compound	symmetry	theory	cell volume per atom [Å^3/atom]
V6Al2C	Immm	r²SCAN	13.0